Calculations on Cr diffusing by the vacancy mechanism in Mo2C (dimolybdenum carbide) in Pbcn (on Mo's site, paired with a vacancy of Mo, axes a < c < b) with optB86b-vdW on r²SCAN geometries yield a magnetic moment of Cr (at the transition state) of 1.11 μB. With RPBE on r²SCAN geometries, we obtain for Cr diffusing by the vacancy mechanism in MoP (molybdenum phosphide) in P-6m2 (on Mo's site, paired with a vacancy of Mo) a magnetic moment of Cr (in the lowest state) of 0 μB. With RPBE on r²SCAN geometries, we obtain for Cr diffusing by the vacancy mechanism in AlSc in Pm-3m (on Al's site, paired with a vacancy of Al) a magnetic moment of Cr (in the lowest state) of 2.87 μB. With RPBE on r²SCAN geometries, we obtain for the Cr interstitial in AlTi2N in P63/mmc a magnetic moment of Cr of 2.09 μB. With optB86b-vdW on r²SCAN geometries, we obtain for Cr migration by the vacancy mechanism in Re in P63/mmc (on Re's site, paired with a vacancy of Re) a magnetic moment of Cr (in the lowest state) of 0 μB.